DFT-HSE06 run on Co3PtPd3Al (space group No. 15) finished: total magnetic moment per atom = 0.84 μB/atom